Q: What does DFT-r2SCAN give for a neutral V_B center in B6P in R-3m (18h site at (0.1, 0.9, 0.38), B-rich conditions)?
A: The unrelaxed formation energy is 5.82 eV and the change of net moment is 1 μB.

Q: What does DFT-r2SCAN give for a neutral V vacancy in V5Se4 in C2/m (site 4i at 0.41 0 0.07, V-rich)?
A: The unrelaxed formation energy is 0.69 eV and the change of net moment is 2.7 μB.

Q: What does DFT-r2SCAN give for a neutral V_Mg center in Ca4MgAu in F-43m (in the magnesium-rich limit)?
A: The unrelaxed formation energy is 1.06 eV.

Q: What does DFT-r2SCAN give for a neutral V_N center in cubic NbN (in the nitrogen-rich limit)?
A: The unrelaxed formation energy is 1.39 eV and the change of net moment is 0.0 μB.

Task: estimate the DFT-r2SCAN result for a neutral V_Fe center in L21 Fe2MnSi (in the iron-rich limit).
Answer: unrelaxed formation energy 1.22 eV and change of net moment 0.3 μB

Q: What does DFT-r2SCAN give for a neutral V_Zr center in kappa-Zr9Mo4Ni (zirconium-rich environment, crystallographic site 12k at (x, y, z) = (0.2, 0.4, 0.06)) (remark: ends as Ni on Zr's site beside a vacancy of Ni)?
A: The unrelaxed formation energy is 3.85 eV and the change of net moment is 0.0 μB.

Q: What does DFT-r2SCAN give for a neutral V_Cu center in chalcopyrite CuBSe2 (in the copper-rich limit)?
A: The unrelaxed formation energy is 0.14 eV.

Q: What does DFT-r2SCAN give for a neutral V_In center in Zr2Cu2In in P42/mnm (in the indium-rich limit) (remark: ends as Cu on In's site beside a vacancy of Cu)?
A: The unrelaxed formation energy is 3.59 eV and the change of net moment is 0.5 μB.

Q: What does DFT-r2SCAN give for a neutral V_O center in PbTi3O7 in P21/m (2e site (0.83, 0.25, 0.94), under O-rich conditions)?
A: The unrelaxed formation energy is 5.05 eV and the change of net moment is 0.0 μB.

Q: What does DFT-r2SCAN give for a neutral V_O center in cubic double perovskite Ba2ScTaO6 (in the oxygen-rich limit)?
A: The unrelaxed formation energy is 7.03 eV and the change of net moment is 0.0 μB.

Q: What does r2SCAN+rVV10 give for a neutral V_Se center in WSeS in P-3m1 (under Se-rich growth conditions, lattice site 2d (1/3, 2/3, 0.44))?
A: The unrelaxed formation energy is 3.07 eV and the change of net moment is 0.0 μB.

Task: estimate the r2SCAN+rVV10 result for a neutral V_Ba center in Ba2MnTe3 in Pnma (Wyckoff 4c, x = 0.25, y = 0.25, z = 0.96, barium-rich).
Answer: unrelaxed formation energy 6.24 eV

Q: What does DFT-r2SCAN give for a neutral V_Ag center in PrAg2Ge2 in I4/mmm (in the silver-rich limit)?
A: The unrelaxed formation energy is 0.77 eV and the change of net moment without 4f moments is 0.0 μB.

Q: What does DFT-r2SCAN give for a neutral C vacancy in Fe3AlC in R-3m (C-rich)?
A: The unrelaxed formation energy is 1.12 eV and the change of net moment is 0.0 μB.

Task: estimate the DFT-r2SCAN result for a neutral V_S center in α-Zr2N2S (in the sulfur-rich limit).
Answer: unrelaxed formation energy 4.02 eV and change of net moment 0.1 μB

Task: estimate the DFT-r2SCAN result for a neutral V_Bi center in rhombohedral BaBiO3 in R-3 (Wyckoff position 3a at (0, 0, 0), Bi-rich limit).
Answer: unrelaxed formation energy 9.69 eV

Task: estimate the DFT-r2SCAN result for a neutral V_Al center in 211 MAX phase Zr2AlC (in the aluminum-rich limit).
Answer: unrelaxed formation energy 2.64 eV and change of net moment 0.0 μB

Task: estimate the DFT-r2SCAN result for a neutral V_S center in CuMg2InS4 in I-42m (in the sulfur-rich limit).
Answer: unrelaxed formation energy 4.06 eV and change of net moment 0.0 μB

Task: estimate the DFT-r2SCAN result for a neutral V_Al center in D0c Pt3Al (in the aluminum-rich limit).
Answer: unrelaxed formation energy 3.86 eV and change of net moment 0.0 μB

Q: What does DFT-r2SCAN give for a neutral Sr vacancy in Ba2Sr13 in P-1 (site 1a at 0 0 0, Sr-rich)?
A: The unrelaxed formation energy is 1.06 eV.

Task: estimate the DFT-r2SCAN result for a neutral V_Sc center in Sc2CoIn in P4/mmm (in the scandium-rich limit).
Answer: unrelaxed formation energy 2.94 eV and change of net moment 0.2 μB

Task: estimate the DFT-r2SCAN result for a neutral V_Al center in Sr3Al2Sn2 in Immm (in the aluminum-rich limit).
Answer: unrelaxed formation energy 1.53 eV

Task: estimate the DFT-r2SCAN result for a neutral Ti vacancy in Ba7SrTi8O24 in I4mm (site 8c at 0.25 0.25 0.88, Ti-rich).
Answer: unrelaxed formation energy 17.15 eV and change of net moment 2 μB

Task: estimate the DFT-r2SCAN result for a neutral V_Cu center in KTm2Cu3Se5 in Cmcm (8f (0, 0.42, 0.53), under copper-rich growth conditions).
Answer: unrelaxed formation energy 0.21 eV

Task: estimate the DFT-r2SCAN result for a neutral Ta vacancy in YTaN2 in Pnma (Ta-rich).
Answer: unrelaxed formation energy 5.31 eV and change of net moment 0.0 μB

Task: estimate the DFT-r2SCAN result for a neutral V_Ag center in Ag4P2S7 in C2/c (8f (0.04, 0.22, 0.05), under silver-rich growth conditions).
Answer: unrelaxed formation energy 1.07 eV and change of net moment 1 μB

Q: What does DFT-r2SCAN give for a neutral V_N center in LaC6N9 in Cmcm (8f (0, 0.34, 0.01), under nitrogen-rich growth conditions)?
A: The unrelaxed formation energy is 3.52 eV and the change of net moment is 1 μB.

Q: What does DFT-r2SCAN give for a neutral V_P center in Nb2(PO4)3 in C2/c (8f (0.14, 0.11, 0.74), under phosphorus-rich growth conditions)?
A: The unrelaxed formation energy is 11.11 eV.

Q: What does DFT-r2SCAN give for a neutral V_Al center in ordered Ga0.25Al0.75As in P-43m (in the aluminum-rich limit)?
A: The unrelaxed formation energy is 4.73 eV.

Q: What does DFT-r2SCAN give for a neutral O vacancy in CuB2S4O16 in P-1 (site 2i at 0.3 0.49 0.79, O-rich)?
A: The unrelaxed formation energy is 2.23 eV and the change of net moment is 0.0 μB.

Task: estimate the DFT-r2SCAN result for a neutral V_O center in tetragonal CuRh2O4 (in the oxygen-rich limit).
Answer: unrelaxed formation energy 3.29 eV and change of net moment 0.0 μB

Q: What does DFT-r2SCAN give for a neutral Zr vacancy in Zr5N6 in C2/m (site 2a at 0 0 0, Zr-rich)?
A: The unrelaxed formation energy is 6.66 eV and the change of net moment is 0.0 μB.